HSE06 on r2SCAN geometries predicts that an O atom (bonded to 4 In; 3.53 Å from the defect) at interstitial H (charge -1; as a hydroxyl; nearest metals Zn at 2.3 Å, Ga at 2.6 Å, In at 2.7 Å, In at 2.7 Å and In at 2.8 Å) in non-crystalline In–Ga–Zn oxide with [In]:[Ga]:[Zn] = 1:2:1 (remark: such values missed their lab check; a learned potential made the glass; metals trap two of the electrons, and in HSE06 such forms are almost never as stable as charge +1; includes a lasting rearrangement of the glass) has a quadrupole coupling C_Q of ¹⁷O of -1.79 MHz.
detailed balance with unit sticking on rev-vdW-DF2 gives cyclo[CH2CH2CH2CH2CH2CH2CH2CH2] adsorbed on Ir(100) (remark: this method missed its lab check on binding energies) a log10 of the desorption rate constant in s⁻¹ (200 °C) of 7.1, a log10 of the desorption rate constant in s⁻¹ (300 °C) of 8.7 and a log10 of the desorption rate constant in s⁻¹ (400 °C) of 9.8.